Calculations on an O atom (neighbours Ga at 1.79 Å (which has 4 O), In at 2.16 Å (5 O), In at 2.21 Å (5 O)) in amorphous 2:2:1 indium-gallium-zinc oxide (defect-free, quenched sample 5) with r²SCAN (remark: not checked against measurements; a learned potential made the glass) yield an O 1s binding energy shift in the initial-state approximation, relative to the O mean in the pristine film of -0.03 eV. Calculations on rutile-phase TiO₂ ((110) film strained 25% of the way to the lattice of RhO2, space group Ima2, the ideal rutile cell's axes a ≤ b) with r2SCAN+rVV10 (remark: not checked against measurements; its symmetry isn't settled; undoped rutile TiO2 comes out much too soft) yield a mean Ti polar displacement ⟨u_a⟩ of 0.000 Å, an average Ti polar off-centering along b of 0.000 Å, a mean polar off-centring of titanium along the c axis of 0.000 Å and a polarization estimated from nominal ionic charges of 0.0 μC/cm2.